Ge(100)-(2×1):H,OH with one of each on every dimer and all OH along the same edge of the row, surface Ge atom (bonded to 3 Ge, and to Cl of the adsorbate; 1.7 Å below the adsorbate-free surface's top heavy atom) beside reacted BCl3 (split into BCl2HO (with OH from the slab, with no bond to the surface) and Cl (on Ge)), adsorbate coverage of 0.78 per nm²
functional: HSE06 ΔSCF on r2SCAN+rVV10 geometries
remark: its lab check passed, but had no case like this; a 3p hole stands in for the 3d one; other products may be lower
core-level Ge 3d5/2 binding energy (from the vacuum level of the adsorbate-free surface, calibrated to one measured line): 34.58 eV
core-level Ge 3d5/2 binding-energy shift (relative to the substrate's own line): 0.62 eV